First-principles data

r2SCAN+U and HSE06 predicts that SnFeSbO6 (P42nm) has a strongest infrared line of 441 cm-1, a strongest infrared line's intensity of 2503 km/mol, a total infrared intensity of 7881 km/mol and a highest polar longitudinal frequency of 765 cm-1.